Computed values

- iron(III) titanate (Fe₂TiO₅) in C2/c: r²SCAN+U ΔE to next VB (same spin) 0.00 eV
- LiGd2AsS2 in Immm: r²SCAN ΔE to next VB (same spin) 0.16 eV
- Cu3Mn2O8 in P-1: r²SCAN+U ΔE to next VB (same spin) 0.01 eV
- NpNBr in R-3m: r²SCAN+rVV10 ΔE to next VB (same spin) 0.00 eV